DFT results

crystal; case; theory; remark; Et − Ev (+3/+2), Si [eV]; Et − Ev (+3/+1), Si [eV]; Et − Ev (+2/+1), Si [eV]
an O vacancy with added H near the interface of SiO2 on Si(001); 0.5 Å into the amorphous SiO2 from interface 1; TASK; "one site in one model; one charge is only metastable; the passivant doesn't stay bonded at the defect; its rebonding leaves an atom further out short of a bond; the same calculation in HSE06 missed its lab check"; -0.38; -1.98; -3.58